{"formula": "the gas-phase dissociation NbCl5(AsH3) → NbCl4(AsH3) + Cl", "xc": "CCSD(T)//ωB97X-D3(BJ)", "remark": "not checked against measurements", "bond dissociation energy (BDE) at 0 K [eV]": 2.92}
{"formula": "fluorinated monoclinic HfO2(001), with 7.6 bridging F per nm²", "case": "C atom (in C4F5; bonded to 2 F and C; one of 2 alike) of reacted hexafluorobutadiene (split into C4F5 (on Hf and O) and F (on Hf)), coverage 0.95 per nm²", "xc": "r2SCAN+rVV10", "remark": "one of several forms of this termination; the surface is metastable, as it has a lower form; other products may be lower", "shortest C–F bond length [Å]": 1.30, "d_max(C–F) [Å]": 1.31, "d_C-C [Å]": 1.34, "height relative to the topmost heavy atom of the surface before adsorption [Å]": 2.2}
{"formula": "scission of surface-bound CH2C(CH)CH2 into surface-bound CH2CCH and CH2 on the Hf/N termination of HfN(100)", "xc": "RPBE//rev-vdW-DF2", "remark": "not checked against measurements", "reaction energy relative to isolated adsorbed species, without coadsorbate interactions [eV]": 0.60}
{"formula": "ordered Hf0.5Zr0.5O2", "sg": "P-1", "case": "Zr-site Re, atomically ordered alloy", "xc": "DFT-r2SCAN", "Bader charge of the Re atom in charge state -3 [e]": 1.09, "Bader charge of the Re atom in charge state -4 [e]": 0.69, "Bader charge of the Re atom in charge state -5 [e]": 0.40}
{"formula": "α-GaN", "case": "Cd–Cd defect pair (Cd(Ga)–Cd(Ga)), total magnetic moment 1 μB for q = -1 and 0 μB for q = -2", "xc": "DFT-r2SCAN", "remark": "the pair isn't bound at some charges; such values missed their lab check", "E_rel (q = -1, from the q = -2 geometry) [eV]": 0.28, "S (q = -1, from the q = -2 geometry)": 5.8, "1D effective phonon energy ħΩ, charge -1, -1/-2 CCD [meV]": 31, "E_rel (q = -2, from the q = -1 geometry) [eV]": 0.31, "S (q = -2, from the q = -1 geometry)": 6.3, "1D effective phonon energy ħΩ, charge -2, -1/-2 CCD [meV]": 35}
{"formula": "gaseous PtCl2(cod)", "case": "name: dichloro(1,5-cyclooctadiene)platinum", "xc": "binary-encounter-Bethe (BEB) theory on G0W0 levels//ωB97X-D3(BJ)", "remark": "not checked against measurements", "maximum total electron-impact ionization cross section [Å²]": 34.8, "position of the maximum in the electron ionisation cross-section [eV]": 71}
{"formula": "amorphous In-Ga-Zn oxide (In:Ga:Zn = 5:1:3)", "case": "O atom (bonded to 3 In; 3.91 Å from the defect) at interstitial H (charge +1; as a hydroxyl; nearest metals Ga at 2.3 Å, In at 2.5 Å, Ga at 2.8 Å, In at 2.9 Å and Zn at 3.0 Å)", "xc": "DFT-r2SCAN", "remark": "not checked against measurements; a learned potential made the glass; includes a lasting rearrangement of the glass; without the cell's charged background, about 0.2 eV higher per unit of positive charge; with the core hole its sign may differ", "initial-state O 1s core-level binding energy shift relative to the O average in the defect-free film [eV]": -0.23, "change in the atom's initial-state O 1s binding energy on introducing the defect [eV]": 0.10}
{"formula": "Si3H8* scission to SiH3SiH2SiH2* + H* on Si-terminated IrSi (011) (axis convention b < a < c) precovered by 5.1 F nm⁻²", "case": "1.57 nm² surface supercell", "xc": "r2SCAN+rVV10//rev-vdW-DF2", "remark": "the same calculation in rev-vdW-DF2 missed its lab check on clean surfaces' barriers; any barrier to entering the layer is left out", "apparent activation barrier, referenced to the gas-phase reactant [eV]": -0.87}
{"formula": "Ni on W's site beside an adatom of H in free-standing monolayer 2H-WS2", "xc": "DFT-HSE06", "remark": "not checked against measurements", "association energy (neutral defects, isolated defects minus complex) [eV]": 2.43}
{"formula": "β-Si3N4", "case": "Hf–Hf defect pair (Hf(Si)–Hf(Si)), charge -2, atom: N with 1 Si at 1.63 Å and 2 Hf at 1.99 to 2.00 Å, 2.0 Å from the defect", "xc": "PBEsol ΔSCF on r2SCAN geometries", "remark": "such values missed their lab check", "N 1s XPS chemical shift vs. the equivalent site in the defect-free crystal [eV]": -2.80, "N 1s core-level binding energy shift relative to the average over N sites in the perfect crystal [eV]": -2.71}
{"formula": "MgO", "sg": "Fm-3m", "case": "Mg-site Tc, charge +1, spin 1, about D4h symmetry, nucleus: O with 1 Tc at 2.05 Å and 5 Mg at 2.14 to 2.19 Å, 2.05 Å from the atom with the most spin, mean of 2 alike", "xc": "r2SCAN on HSE06 geometries", "remark": "in a test radical the isotropic part was over 25% off the all-electron value", "¹⁷O isotropic hyperfine coupling constant [MHz]": -6.95, "anisotropic part b of the ¹⁷O hyperfine interaction (A∥ = a_iso + 2b) [MHz]": 3.94}
{"formula": "F-doped (11-22)[1-100] symmetric tilt grain boundary in hcp Ru", "case": "number of solute atoms per unit GB area = 1.06 nm⁻²", "xc": "DFT-PBEsol", "remark": "the same calculation in r2SCAN missed its lab check", "segregation energy at the most stable site, relative to the most stable site in bulk Ru (negative = bound) [eV]": -0.99}
{"formula": "otherwise H-covered InN(0001)", "case": "reaction AlCH3(g) + NH2* → NH(AlH(CH3))* (insertion in a surface bond) at a surface In atom, H on three top atoms in four, a neighbouring In bears H, 1.30 nm² cell", "xc": "r2SCAN+rVV10", "remark": "not checked against measurements; its electronic state is in doubt; the path was followed in a higher electronic state; the surface has already gained unpaired spins; the surface rearranged as it relaxed", "adsorption energy prior to reaction, negative for binding [eV]": -3.86}
{"formula": "the gas-phase protolysis Si(CH3)4 + CH3OH → Si(CH3)3(OCH3) + CH4", "xc": "PBE0-D3(BJ)//ωB97X-D3(BJ)", "remark": "the same calculation in ωB97M-V missed its lab check on activation energies", "enthalpic barrier at 298 K from infinitely separated reactants along the singlet reaction path [kJ/mol]": 182.4}
{"formula": "pristine tungsten (110) substrate", "case": "surface W atom (bonded to H and 10 W, and to C of the adsorbate; level with the adsorbate-free surface's top heavy atom) beside intact adsorbed Hf(NEtMe)4, at a coverage of 0.67/nm²", "xc": "RPBE ΔSCF on r2SCAN+rVV10 geometries", "remark": "its lab check passed, but had no case like this", "EB(W 4f7/2) (EF = 0, calibrated to one experimental line) [eV]": 31.17, "XPS chemical shift of W 4f7/2 from the substrate component [eV]": -0.22}
{"formula": "a-In2O3", "case": "In atom (bonded to 5 O; 2.87 Å from the defect) at interstitial H (charge +1; as a hydroxyl; nearest metals In at 2.6 Å, In at 2.7 Å, In at 2.8 Å, In at 2.9 Å and In at 2.9 Å)", "xc": "DFT-r2SCAN", "remark": "such values missed their lab check, which had only other elements; a learned potential made the glass", "¹¹⁵In nuclear quadrupole coupling constant (C_Q) [MHz]": 346, "quadrupolar asymmetry parameter ηQ": 0.42}
{"formula": "pristine copper (110) substrate", "case": "O atom (in ClMoO2; bonded to Mo, and to Cu of the surface) of the adsorbed product of the step MoO2Cl2 → MoO2Cl* + Cl*, at a coverage of 0.93/nm²", "xc": "PBEsol ΔSCF on r2SCAN+rVV10 geometries", "remark": "not checked against measurements; not fully relaxed in its magnetic state; the product may have lower forms", "ΔBE(O 1s) vs. O bonded to Mo in MoO2Cl2(g) (adsorbate-free surface work function Φ added) [eV]": -3.49}
{"formula": "amorphous In-Zn oxide (In:Zn = 5:1)", "case": "O atom (bonded to 3 In; 3.97 Å from the defect) at an O vacancy (charge +2; the missing O was bonded to 3 In and 1 Zn; nearest metals Zn at 1.3 Å, In at 2.3 Å, In at 2.4 Å, In at 2.9 Å and Zn at 3.2 Å)", "xc": "HSE06 on r2SCAN geometries", "remark": "such values missed their lab check; a learned potential made the glass; includes a lasting rearrangement of the glass", "¹⁷O C_Q [MHz]": 5.18}
{"formula": "polar orthorhombic HfO2 (space group 29) with cation-site Y at 6.25% and compensating O vacancies on 1.56% of the O sublattice", "case": "(111) film biaxially strained by -2%, one Hf30Y2O63 SQS, P reversal in 32 f.u., lowest path found, path unconstrained", "xc": "r2SCAN+rVV10", "remark": "not checked against measurements", "ferroelectric switching barrier [meV per formula unit]": 36.3}
{"formula": "pristine (0001) facet of Ti", "case": "ordered monolayer of the carboxylic acid C13H26O2 (R-COOH → RCOO* + ½ H2, R = dodecyl), surface density 4.49 molecules per nm², 1 in each cell", "xc": "r2SCAN+rVV10 on rev-vdW-DF2 geometries", "remark": "not checked against measurements; r2SCAN+rVV10's magnetism here may be an artefact; a carboxylate has bent over, and binds through its carbon too; without spin, though the layer may be magnetic", "reaction energy per molecule relative to the uncoated surface and gas-phase molecules (negative = favorable) [eV]": -6.33}
{"formula": "monolayer H-WTe2 on a monolayer of polar CuInP2S6", "case": "√3×√3 on 1×1 cells, rotated by 30°, the polar layer strained to fit, the polar layer's dipole away from H-WTe2, which lies on its side without the Cu", "xc": "r2SCAN+rVV10", "remark": "not checked against measurements", "valence band offset (H-WTe2's edge minus the polar layer's) [eV]": 1.608, "valence band edge of H-WTe2 relative to the vacuum below the polar layer [eV]": -4.447, "conduction band offset (H-WTe2's edge minus the polar layer's) [eV]": 0.743, "conduction band edge of H-WTe2 relative to the vacuum below the polar layer [eV]": -3.268}
{"formula": "reaction Ti(CH3NCH2)(N(CH3)2)3* → Ti(N(CH3)2)3* + CH3NCH2* on Si/Ti-terminated Ti5Si3(0001)", "xc": "optB88-vdW//rev-vdW-DF2", "remark": "this method puts whole depositions too far uphill; the program warned about an electronic state", "reaction energy relative to isolated adsorbed species, without coadsorbate interactions [eV]": -1.34}
{"formula": "HF on the Si-terminated PtSi(011) surface (axes b < a < c) with a precoverage of 5.7 F per nm²", "case": "1.58 nm² surface supercell", "xc": "r2SCAN+rVV10//rev-vdW-DF2", "remark": "the same calculation in rev-vdW-DF2 missed its lab check on clean surfaces; the surface itself rearranges; the layer rearranges into a lower form than its reference", "chemisorption or physisorption energy (negative if bound) [eV]": -0.39, "adsorption energy difference from the bare surface (positive if weaker) [eV]": -0.13}
{"formula": "aqueous cleavage of the Si-O bond of Si(OH)2-O in the ring Si(OH)2O(SiH2O) (a cluster model of strained SiO2) by HF2⁻ with NH4⁺", "case": "reactants plus 3 explicit H2O, preformed etchant complex conc. 1 M, associative mechanism", "xc": "ωB97M-V/SMD//B3LYP-D4", "remark": "this method missed its lab check; the change with temperature is unreliable", "ΔG‡(80 °C, largest rise from reactants or any earlier minimum) [kJ/mol]": 33.5, "common logarithm of the transition-state theory (TST) rate per bond per second with 1 molar pre-associated etchant at 80 °C": 7.9}
{"formula": "SiH3Cl* → SiH3* + Cl* on a CoSi(100) slab (Co/Si-terminated) with a preadsorbed Cp coverage of 1.9 nm⁻²", "case": "1.56 nm² surface supercell", "xc": "harmonic transition-state theory on r2SCAN+rVV10//rev-vdW-DF2", "remark": "the same calculation in rev-vdW-DF2 missed its lab check on clean surfaces' barriers; the barrier may be too high, as the path starts above the reactants' lowest state; the slab's lower magnetic state isn't used", "log10 of the backward rate constant in site⁻¹ s⁻¹ at 300 °C and unit coverages": 5.9, "log₁₀ of the reaction probability per gas-surface collision at 300 °C, without blocking by the layer": 0.0}
{"formula": "Si vacancy with added H near the interface of SiO2 on Si0.75Ge0.25(001) strained to Si", "case": "at a depth of 0.9 Å in the Si0.75Ge0.25 from interface 1", "xc": "TASK", "remark": "one site in one model; one charge is only metastable; the passivant doesn't stay bonded at the defect; the defect moves or rebonds away from this site; includes a wider rearrangement of the stack; the same calculation in HSE06 missed its lab check", "Fermi level position above the Si0.75Ge0.25 VBM where the stable charge state changes between +1 and 0 [eV]": -0.24}
{"formula": "OH-terminated α-cristobalite SiO2(101) with 4.9 single Si-OH groups per nm²", "case": "band of the O-H stretch of OH bonded to Hf (the highest in wavenumber of 3 such; one mode per cell) at the reacting site before the step Hf-O-H* + SiMe3(NMe2) → Hf-O-SiMe3* + HNMe2 (earlier: HfCl4 binds at O-H and loses Cl as HCl, then H2O replaces the grafted group's Cl with OH, releasing HCl (three times)), 1.6 nm² supercell", "xc": "DFT-PBEsol", "remark": "not checked against measurements; rough, from few k-points", "IR band intensity per simulation cell (sum over both field directions parallel to the surface) [km/mol]": 80}
{"formula": "hydroxylated anatase TiO2(001), with 4.7 terminal OH per nm²", "case": "C atom (bonded to 2 H and 2 C) of intact adsorbed EtCOOH, coverage 0.78 per nm²", "xc": "r2SCAN ΔSCF on r2SCAN+rVV10 geometries", "remark": "the real surface's full reconstruction is left out", "C 1s core-level binding energy (CLBE, from the surface's pre-adsorption vacuum level, aligned to one measured peak) [eV]": 290.92}
{"formula": "amorphous In-Ga-Zn-O (In:Ga:Zn = 1:4:1)", "case": "O atom (neighbours Ga at 1.79 Å (which has 4 O), Ga at 1.88 Å (5 O), Ga at 2.21 Å (5 O); 3.57 Å from the defect) at an O vacancy (charge +2; the missing O was bonded to 1 In, 2 Ga and 1 Zn; nearest metals In at 2.4 Å, Ga at 2.5 Å, Zn at 2.7 Å, Ga at 2.8 Å and Zn at 3.2 Å)", "xc": "DFT-r2SCAN", "remark": "not checked against measurements; a learned potential made the glass; includes a lasting rearrangement of the glass; without the cell's charged background, about 0.2 eV higher per unit of positive charge; with the core hole its sign may differ", "initial-state O 1s core-level binding energy shift relative to the O average in the defect-free film [eV]": -0.41, "change in the atom's initial-state O 1s binding energy on introducing the defect [eV]": -0.75}
{"formula": "bare CoSi2(111), ending in a Si-Co-Si trilayer", "case": "surface Si atom (bonded to 3 Co and 2 Si, and to N of the adsorbate; 0.1 Å above the adsorbate-free surface's top heavy atom; one of 3 alike) beside intact adsorbed ZrCp(NMe2)3, coverage 0.91 per nm²", "xc": "PBEsol ΔSCF on r2SCAN+rVV10 geometries", "remark": "its lab check passed, but had no case like this; partly dissociated, with a bond stretched by over 18%", "EB(Si 2p3/2) (EF = 0, calibrated to one experimental line) [eV]": 99.55, "XPS chemical shift of Si 2p3/2 from the substrate component [eV]": -0.02}
{"formula": "RuTi", "sg": "Pm-3m", "case": "In diffusion by exchange with a vacancy, on the Ti sublattice, in a pair with one Ti vacancy", "xc": "optB86b-vdW on r2SCAN geometries", "remark": "not checked against measurements", "solute–vacancy binding enthalpy at 0 K (positive when the pair is bound) [eV]": -0.16}
{"formula": "individual Ge atom on the (110) surface of Rh", "xc": "DFT-PBEsol", "nearest-neighbor Rh distance at the lowest-energy site [Å]": 2.44, "zad − z_top(clean) at the lowest-energy site [Å]": 1.16, "Bader charge at the most stable site [e]": 0.30, "abs(ms) of the adatom from Hirshfeld partitioning, lowest-energy adsorption site [Bohr magnetons]": 0.00}